First-principles data

A neutral tellurium vacancy (VTe) in Ag$_{2}$HgGeTe$_{4}$ (I$\bar{4}$, tetragonal) (Te-rich) was studied in DFT (r2SCAN), where its formation energy equals 1.3 eV. Antimony substituting for selenium (SbSe) in silicon diselenide (SiSe$_{2}$) (P2$_{1}$/c, monoclinic) was studied in the study of a defect (r²SCAN+rVV10, along one configuration coordinate), where its width of the defect's emission band at half its height, at 300 K equals 0.28 eV and its defect's Huang-Rhys factor equals 4.9. Within DFT (r2SCAN), ThRhGa (P$\bar{6}$2m, hexagonal) is found to have a surface energy of the lowest termination of the easiest face of 1.34 J/m². Within r²SCAN+rVV10, the (11$\bar{2}$0) HfSe surface (P$\bar{6}$m2, hexagonal) is found to have a surface energy of 1.9 J/m2. Within DFT (r2SCAN), the (121) Li$_{4}$Pr$_{3}$Ge$_{4}$ surface (Immm, orthorhombic) is found to have an adsorption energy of whole H2O in r2SCAN of -0.92 eV. Nb$_{3}$Sb$_{2}$Te$_{5}$ (I$\bar{4}$3m, cubic) was studied in r²SCAN+rVV10, where its energy of the cheapest swap of two unlike atoms equals -0.04 eV. Within DFT (r2SCAN), gold(III) phosphate (AuPO$_{4}$) (C2/c, monoclinic) is found to have a volume of 14 Å³/atom. SrGa2Br6 (R3) was studied in hybrid DFT (HSE06), where its calculated least direct gap equals 4.26 eV and its calculated band gap with spin-orbit coupling equals 4.19 eV.